Simulation summary

According to LAK with a full core hole on r2SCAN geometries, an O atom (neighbours Ga at 1.81 Å (which has 4 O), In at 2.15 Å (5 O), In at 2.17 Å (7 O)) in a-InGaZnO4 obtained at a quenching rate of 3 K ps⁻¹ (pristine structure from quench run 6, 1 eV line broadening, absolute energy scale set by the measured peak of ZnO) (remark: such values missed their lab check; a learned potential made the glass) has an O K-edge absorption threshold (taken at a cross-section of 0.25 Mb) of 531.54 eV, a spectral centroid Ec of the oxygen K-edge absorption in the range 528 to 548 eV of 538.47 eV, an energy position of peak 1 of 3 in the O K-edge X-ray absorption near-edge structure of 534.3 eV, an O K-edge XAS peak position (peak 2 of 3) of 538.8 eV and a position of the 3rd of 3 oxygen K-edge X-ray absorption peaks of 545.4 eV.